PH3 on unpassivated, bare Ir(111), molecularly adsorbed at 0.98 per nm² by rev-vdW-DF2 (remark: at best metastable, as a reacted form is lower in r2SCAN+rVV10) -> shortest bond from adsorbate P to surface Ir 2.25 Å